Calculated properties

Formula & Symmetry & Method & Result \\
\hline
Mg2Ag4Ga5 & Immm & r2SCAN meta-GGA & intensity reflection coefficient at 450 nm 75 %; intensity reflection coefficient at 550 nm 76 %; intensity reflection coefficient at 633 nm 74 %; intensity reflection coefficient at 650 nm 73 % \\
Sr3Mg4Ga4 & Immm & r2SCAN meta-GGA & intensity reflection coefficient at 450 nm 52 %; intensity reflection coefficient at 550 nm 43 %; intensity reflection coefficient at 633 nm 57 %; intensity reflection coefficient at 650 nm 58 % \\
Ba2Pt6AlGe & C2/m & r2SCAN meta-GGA & intensity reflection coefficient at 450 nm 54 %; intensity reflection coefficient at 550 nm 51 %; intensity reflection coefficient at 633 nm 51 %; intensity reflection coefficient at 650 nm 50 % \\
Ca$_2$ScGaTe$_5$ & Cmc2$_1$, No. 36 & r2SCAN+rVV10 & energy separation between the two highest valence bands 0.00 eV \\